DFT results

When trigonal Fe-Ni compound FeNi5 (P-3m1) (+2.4% uniaxial strain along [0001]) is calculated with PET-OMat-S (machine-learned potential), the average volume per atom is 11.1 Å^3/atom.
We ran GW (G0W0 from PBE) on the gallium phosphide GaP and found that its computed minimum direct energy gap is 2.753 eV. In experiments on it, the smallest direct gap is 2.9 eV.
We ran PBEsol on orthorhombic ordered Sn0.5Si0.5O2 (Cmmm) (+1.6% uniaxial strain along [100], other dimensions held) (remark: without LO-TO splitting) and found that its ω_max(Γ) is 808 cm^-1.
When ZrSi5N8 (R-3m) is calculated with PBEsol, the average volume per atom is 9.2 Å^3/atom.
We ran r²SCAN+rVV10 on zinc-blende SiGe (F-43m) and found that its ΔE (vs. Imm2 phase) is 4.04 meV atom⁻¹.
We ran PET-OMat-S (machine-learned potential) on hexagonal Re-Pd compound RePd9 (P-6m2) and found that its minimum optical phonon frequency ω_min at the Γ point (imaginary modes negative) is 21.98 cm^-1.
We ran MS2 on monoclinic lanthanum yttrium ruthenium arsenide LaYRu4As4 (C2/m) (on the lattice of LaYRu4P4) and found that its near-Fermi-level density of states (DOS, window half-width ≈ 0.2 eV) is 0.402 states/eV per atom.
When AgAsSe2 (R-3m) (at 2 GPa) is calculated with PBE, the near-Fermi-level density of states (DOS, window half-width ≈ 0.2 eV) is 0.116 states/eV per atom.
When trigonal ordered Ge1.5Si0.5C (P3m1) (at 1 GPa) is calculated with rVV10, the average volume per atom is 15.8 Å^3/atom.
We ran MS2 on gray antimony (Sb) (+1% uniaxial strain along [11-20]) (remark: doubtful) and found that its near-Fermi-level density of states (DOS, window half-width ≈ 0.2 eV) is 0.111 states/eV per atom.
We ran MACE-MPA-0 (machine-learned potential) on IrAgO3 (Fd-3m) and found that its minimum optical phonon frequency ω_min at the Γ point (imaginary modes negative) is -43.31 cm^-1.
We ran r²SCAN+rVV10 on Al3PAs2 (P3m1) and found that its minimum optical phonon frequency ω_min at the Γ point (imaginary modes negative) is 71.60 cm^-1.
When rhombohedral sodium bismuth oxide NaBiO3 (R3c) (on the lattice of NaNbO3) is calculated with MACE-MPA-0 (machine-learned potential), the stiffness matrix element C44 is 57.00 GPa, the Poisson's ratio ν_H in the Hill approximation is 0.355, the longitudinal sound speed in the polycrystalline material is 5.383 km s⁻¹, the S-wave velocity of the polycrystalline material is 2.554 km s⁻¹ and the θ_D from the mean sound velocity is 367.7 K.
When HfZrO4 (C2/m) (on the lattice of HfTiO4) is calculated with SevenNet-0 (machine-learned potential) (remark: without LO-TO splitting), the ω_max(Γ) is 906 cm^-1.
We ran PBE+U on orthorhombic rubidium chromium tantalum oxide RbCrTa2O7 (Pmc21) and found that its net magnetization is 0.27 μ_B/atom.
We ran LAK on rock-salt ZrN (Fm-3m) and found that its DOS at the Fermi level is 0.311 states/eV per atom and its Fermi-surface average of v_F is 10.87 10⁵ m/s.
We ran PET-OMat-S (machine-learned potential) on monoclinic platinum palladium nickel germanide Pt2PdNiGe4 (Pm) and found that its minimum optical phonon frequency ω_min at the Γ point (imaginary modes negative) is 60.15 cm^-1.
We ran PBE on an ultrathin sheet of Cr2I2ClBr3 (+0.5% biaxial strain in its plane) and found that its largest local magnetic moment (spin contribution) is 2.797 μ_B, its E(ε) − E(0) is 0.105 meV atom⁻¹ and its mean in-plane 2D stress (positive = tensile) is 0.191 N/m.
We ran PBEsol on Sr2ZrTiO6 (Pmm2) (remark: doubtful) and found that its ΔE_f is -3.27 eV/atom.
We ran WC on rhombohedral ordered AlP0.75As0.25 (R3m) (+1% uniaxial strain along [11-20]) and found that its m_e* is 0.33 m0.
When hexagonal InBNP (P-6m2) (at 1 GPa) is calculated with LDA, the computed E_gap is 0.43 eV.
We ran HSE06@PBE on trigonal SnPbSSe (P3m1) and found that its computed minimum direct energy gap is 1.068 eV.
We ran HSE06 on orthorhombic ordered W0.75Mo0.25O3 (Pmm2) (+3% uniaxial strain along [010]) (remark: doubtful: it includes the strain energy of another functional's geometry) and found that its E(ε) − E(0) is 14.13 meV atom⁻¹.
We ran PET-OMAD-S (machine-learned potential) on orthorhombic ordered PbS0.5Se0.5 (Pmm2) (+0.5% uniaxial strain along [010]) (remark: doubtful) and found that its E(ε) − E(0) is 0.261 meV atom⁻¹ and its uniaxial normal stress (compression negative) is 0.612 GPa.